an O vacancy near the interface of SiO2 on Si(111), 0.6 Å into the amorphous SiO2 from interface 1, at a site bonded to 2 Si | DFT-HSE06 (remark: one site in one model; one charge is only metastable; this method missed its lab check) | (+2/+1) charge transition level above the Si VBM: -0.25 eV | Ec − E(+2/+1), Si: 1.37 eV | thermodynamic charge-state transition energy (+2/+1) measured from the valence band top of amorphous SiO₂: 3.26 eV | (+2/+1) charge transition level below the CBM of amorphous SiO₂: 4.21 eV | (+2/0) charge transition level above the Si VBM: -0.56 eV | Ec − E(+2/0), Si: 1.69 eV